DFT results

Calculations on ZrNb2C2 (space group Fddd) with r²SCAN yield a bulk modulus B0 of 202 GPa.
With r²SCAN, we obtain for N9 Sc6 Ti6 Zn8 (space group P3̄, #147) a heat of formation of -1.33 eV atom⁻¹.
Calculations on Bi1 Nb5 O15 (space group P1̄, #2) (element: O) with r²SCAN yield an energy to create one oxygen vacancy on a crystal facet of -0.58 eV.
With r²SCAN, we obtain for O20 Sn3 Ta7 (space group C2/c, #15) a V/N of 12.9 A^3/atom.
Calculations on the (11-20) surface of BeHfN2 (space group P3m1) with GGA-PBEsol yield a surface energy σ of 1.65 J/m².
Calculations on As1 Cs1 Ge1 Ni2 O7 (space group R3̄, #148) with r2SCAN+U+rVV10 yield a density of 5.28 g/cc.
With HSE, we obtain for spinel ZnFe₂O₄ (space group Fd3̄m, #227) a calculated smallest direct gap of 2.93 eV, a density of 5.32 g/cc and an energy relative to competing phases of -4 meV per atom. Experimentally, it has a smallest direct gap of 2.3 eV (spinel, optical) and a density of 5.21 g/cm³ (franklinite).
Calculations on Er1 Si1 (space group Cmcm, #63) with r²SCAN yield a heat of formation of -0.90 eV atom⁻¹.
Calculations on Li4Mg4Ge3Se12 (space group Pc) with the study of doping limits (r2SCAN, against HSE06's band edges) yield a p-type doping limit above the VBM of 1.20 eV, an E_CBM − E_pin for n-type doping of 1.08 eV and a lower of the two doping limits, each measured into the gap from its band edge of 1.08 eV.
With r²SCAN, we obtain for Ga1 P2 Te4 Zr4 (space group Pmma, #51) a heat of formation of -1.14 eV atom⁻¹.
With r²SCAN, we obtain for a (100)-oriented La3 N1 Si1 surface (space group Pm3̄m, #221) a surface energy σ of 0.76 J/m².
With LAK, we obtain for Ca46 Na3 P47 Sr24 (space group P31m, #157) a magnetization M of 0.00 μB/atom.
Calculations on the (001) surface of HoPt (space group Pnma) with r²SCAN yield an electron work function of 3.27 eV.
Calculations on As1 Cs7 Te2 (space group Cm, #8) with HSE yield a calculated energy band gap of 0.97 eV.
Calculations on the (110) surface of TlPb7 (space group Fm-3m) with r²SCAN yield a surface energy σ of 0.32 J/m².
With r2SCAN+rVV10, we obtain for Hg3Cd2Be5Te10 (space group Pna21) a magnetization M of 0.00 μB/atom.